Simulation summary

otherwise Cl-covered Ge(001)-2×1, reaction I* + H* → HI(g) (recombinative desorption) at the two atoms of one dimer (Ge-I and Ge-H), 2.56 nm² cell / rev-vdW-DF2//r²SCAN+rVV10 (remark: r2SCAN+rVV10 missed its lab check on barriers; the saddle covers only part of the step) / activation barrier 1.19 eV / reverse barrier (from the adsorbed products) 0.26 eV / overall barrier (largest rise from any state to a later one, desorption included) 1.83 eV
α-cristobalite SiO2(101) with 4.9 single silanols per nm², reaction O-H* + Si(OMe)4 + H2O → O-Si(OMe)3* + MeOH + H2O (first ligand exchange), 1.63 nm² cell / r²SCAN+rVV10 (remark: this method missed its lab check on barriers; the saddle covers only part of the step) / activation barrier (from the adsorbed state) 1.16 eV / transition-state energy (relative to the separated reactants) -0.76 eV / reverse barrier (from the adsorbed products) 1.09 eV